Computed values

HISS + transition-state theory with a kT/h prefactor run on nitrogen vacancy (V_N) in the vicinity of the Al2O3/GaN(0001) interface, 6.1 Å into the GaN from interface 2, the N face, (000-1), of GaN against Al2O3, total charge +2, reaction: H in the N vacancy → the vacancy + H on a nearby anion (remark: one path at one site in one model; the products have a lower arrangement; not checked against measurements) finished: log10 of the ZPE-corrected reverse rate constant in s⁻¹ at 125 °C = 1.2, log10 of the ZPE-corrected reverse rate constant in s⁻¹ at 400 °C = 6.2
RPBE + transition-state theory with a kT/h prefactor run on regular Si-O bond near the interface of HfO2/nitrided SiO2 on Si(001), 1.4 Å into the amorphous SiO2 from interface 2, the first interface of SiO2 with HfO2, total charge 0, reaction: Si-O + H2O → Si-OH + H-O (remark: one path at one site in one model; not checked against measurements) finished: log10 of the ZPE-corrected reverse rate constant in s⁻¹ at 125 °C = 6.6, log10 of the ZPE-corrected reverse rate constant in s⁻¹ at 400 °C = 9.4
r2SCAN+rVV10 + transition-state theory with a kT/h prefactor run on an O vacancy near the interface of amorphous Al2O3 on amorphous SiO2, 6.1 Å into the amorphous SiO2 from interface 1, total charge 0, reaction: among the atoms of Si-Si + HF, a step that breaks F-H and forms Si-H and Si-F (remark: one path at one site in one model; a more direct path may be much lower; may include a change elsewhere in the stack; not checked against measurements) finished: log10 of the ZPE-corrected reverse rate constant in s⁻¹ at 125 °C = -40.4, log10 of the ZPE-corrected reverse rate constant in s⁻¹ at 400 °C = -18.4
HISS + transition-state theory with a kT/h prefactor run on near-interface Si dangling bond with two Si and one Ge back-bonds in the HfO2/SiO2/Si-strained Si0.75Ge0.25(001) stack, 0.4 Å into the Si0.75Ge0.25 from interface 1, the upper (001) face of Si0.75Ge0.25 against SiO2, total charge 0, reaction: Si-H + HF → Si-F + H2 (remark: one path at one site in one model; not checked against measurements) finished: log10 of the ZPE-corrected reverse rate constant in s⁻¹ at 125 °C = -20.7, log10 of the ZPE-corrected reverse rate constant in s⁻¹ at 400 °C = -6.8
HISS + transition-state theory with a kT/h prefactor run on interface-adjacent O vacancy for o-Hf0.5Zr0.5O2(100) on a-SiO2, 3.0 Å into the orthorhombic Hf0.5Zr0.5O2 from interface 1, total charge +2, reaction: H in the O vacancy + H on a nearby anion → the vacancy + H2 (remark: one path at one site in one model; not checked against measurements) finished: log10 of the ZPE-corrected reverse rate constant in s⁻¹ at 125 °C = 8.3, log10 of the ZPE-corrected reverse rate constant in s⁻¹ at 400 °C = 10.4
r2SCAN+rVV10 + transition-state theory with a kT/h prefactor run on •Ga≡As3 defect near the HfO2/GaAs(110) interface, 1.0 Å into the GaAs from interface 2, the lower (110) face of GaAs against HfO2, total charge 0, reaction: Ga• + H2O → Ga-OH + H (remark: one path at one site in one model; the released atom ends up bonded, not free; not checked against measurements) finished: log10 of the ZPE-corrected reverse rate constant in s⁻¹ at 125 °C = 3.2, log10 of the ZPE-corrected reverse rate constant in s⁻¹ at 400 °C = 7.4
HISS + transition-state theory with a kT/h prefactor run on interface-adjacent O vacancy for o-HfO2(100) on a-SiO2, 5.0 Å into the amorphous SiO2 from interface 1, total charge 0, reaction: Si-Si + H2O → Si-OH + H-Si (remark: one path at one site in one model; may include a change elsewhere in the stack; the products have a lower arrangement; not checked against measurements) finished: log10 of the ZPE-corrected reverse rate constant in s⁻¹ at 125 °C = -20.7, log10 of the ZPE-corrected reverse rate constant in s⁻¹ at 400 °C = -6.8
HSE06+D3(BJ) + transition-state theory with a kT/h prefactor run on dangling bond on an O atom bonded to two Al, near the interface between amorphous Al2O3 and 1L MoS2, 1.6 Å into the amorphous Al2O3 from interface 1, total charge 0, reaction: O-H + H′2 → O-H′ + HH′ (remark: one path at one site in one model; an end point may not be fully relaxed; not checked against measurements) finished: log10 of the ZPE-corrected reverse rate constant in s⁻¹ at 125 °C = -5.3, log10 of the ZPE-corrected reverse rate constant in s⁻¹ at 400 °C = 2.4